1. baddeleyite-type HfO$_{2}$, arsenic atom occupying a hafnium lattice site (As$_{\mathrm{Hf}}$), spin magnetic moments of 1 and 0 μB in charge states -4 and -5, respectively: r2SCAN (remark: it has rearranged away from the named sites; one charge is never the lowest (negative U); the host also self-traps holes; such values missed their lab check) emission linewidth at 0 K for hole capture by the -5 charge state 0.44 eV
2. diamond cubic Si in Fd-3m, N on Si's site next to a vacancy of Si, net spin 0 μB at charge +1 and 1 μB at charge 0: DD-r2SCAN (remark: such values missed their lab check) emission linewidth at 0 K for electron capture by the +1 charge state 0.11 eV
3. 4H-SiC, interstitial molybdenum (Mo$_{\mathrm{i}}$), spin magnetic moments of 3 and 2 μB in charge states +3 and +2, respectively: DD-r2SCAN (remark: the spin is unsure; such values missed their lab check) emission linewidth at 0 K for electron capture by the +3 charge state 0.36 eV
4. monoclinic ZrO$_{2}$, osmium atom occupying a zirconium lattice site (Os$_{\mathrm{Zr}}$), M$_{tot}$ = 0 μ_B at q = -2, M$_{tot}$ = 1 μ_B at q = -3, metastable state at q = -2: HSE06 (remark: a lower electronic state was found; one charge is never the lowest (negative U); the host also self-traps holes; such values missed their lab check) emission linewidth at 0 K for hole capture by the -3 charge state 0.47 eV
5. beta-Ga2O3 in C2/m, Te on O's site, on the O site with 3 Ga neighbours at a mean 1.91 Å, net spin 1 μB at charge +1 and 0 μB at charge 0: HSE06 (remark: one charge is never the lowest (negative U); the host also self-traps holes; such values missed their lab check) emission linewidth at 0 K for hole capture by the 0 charge state 0.44 eV
6. alpha-Al2O3 in R-3c, interstitial Ru, net spin 1 μB at charge +1 and 2 μB at charge 0: DD-r2SCAN (remark: the spin is unsure; such values missed their lab check) emission linewidth at 0 K for electron capture by the +1 charge state 0.86 eV, emission linewidth at 0 K for hole capture by the 0 charge state 0.77 eV
7. β-Si$_{3}$N$_{4}$, hafnium atom occupying a silicon lattice site (Hf$_{\mathrm{Si}}$), spin magnetic moments of 1 and 0 μB in charge states -1 and -2, respectively: DD-r2SCAN (remark: such values missed their lab check) emission linewidth at 0 K for hole capture by the -2 charge state 0.77 eV
8. GaN, complex formed by a gallium vacancy and interstitial hydrogen (V$_{\mathrm{Ga}}$–H$_{\mathrm{i}}$), spin magnetic moments of 1 and 0 μB in charge states -1 and -2, respectively: DD-r2SCAN (remark: such values missed their lab check) emission linewidth at 0 K for electron capture by the -1 charge state 0.43 eV, emission linewidth at 0 K for hole capture by the -2 charge state 0.37 eV
9. sinoite (Si$_{2}$N$_{2}$O), oxygen vacancy (V$_{\mathrm{O}}$), spin magnetic moments of 0 and 1 μB in charge states +2 and +1, respectively: r2SCAN (remark: one charge is never the lowest (negative U); such values missed their lab check) emission linewidth at 0 K for electron capture by the +2 charge state 0.68 eV
10. α-quartz SiO$_{2}$ in P3$_{2}$21, no. 154, mercury atom occupying a silicon lattice site (Hg$_{\mathrm{Si}}$), M$_{tot}$ = 1 μ_B at q = -1, M$_{tot}$ = 0 μ_B at q = -2, metastable state at q = -1: r2SCAN (remark: such values missed their lab check) emission linewidth at 0 K for electron capture by the -1 charge state 0.53 eV, emission linewidth at 0 K for hole capture by the -2 charge state 0.52 eV
11. zinc-blende SiGe, interstitial carbon (C$_{\mathrm{i}}$), atomically ordered alloy, net magnetization 0 μB/cell (q = 0), 1 μB/cell (q = -1): HSE06 (remark: such values missed their lab check) emission linewidth at 0 K for electron capture by the 0 charge state 0.03 eV, emission linewidth at 0 K for hole capture by the -1 charge state 0.13 eV